DFT results

Task: estimate the r2SCAN+rVV10 result for As4 Li6 Ni1 W1 (space group I222).
Answer: net magnetic moment 0.0 μB per atom

Q: What does r2SCAN+rVV10 give for Sr9O7 (space group P-6m2)?
A: The net magnetic moment is 0.0 μB per atom.

Task: estimate the GGA-PBEsol result for Li1 N4 Ti4 (space group I4/m).
Answer: net magnetic moment 0.0 μB per atom

Q: What does GGA-PBEsol give for Ba1 Mo1 O6 Sr1 Zn1 (space group F-43m)?
A: The net magnetic moment is 0.0 μB per atom.

Q: What does r2SCAN+rVV10 give for Ag1 Li3 Pb2 Te4 (space group P3m1)?
A: The net magnetic moment is 0.0 μB per atom.

Q: What does r2SCAN+rVV10 give for As4 Si1 Zn3 (space group I-42m)?
A: The net magnetic moment is 0.0 μB per atom.

Q: What does r²SCAN give for Pd8Zn7 (space group Immm)?
A: The net magnetic moment is 0.0 μB per atom.

Task: estimate the r2SCAN+rVV10 result for Hg3 S6 Ta1 W2 (space group Amm2) (remark: the magnetic order is undecided).
Answer: net magnetic moment 0.0 μB per atom

Q: What does r²SCAN give for Au1 B1 Pt2 Sr1 (space group P4mm)?
A: The net magnetic moment is 0.0 μB per atom.

Task: estimate the HSE result for Al1 Be3 P1 Se3 (space group Pmc21).
Answer: net magnetic moment 0.0 μB per atom

Q: What does r²SCAN give for Ge1 Mg1 (space group P4/mmm)?
A: The net magnetic moment is 0.0 μB per atom.

Q: What does r²SCAN give for Mn2BPN4 (space group I-4)?
A: The net magnetic moment is 0.0 μB per atom.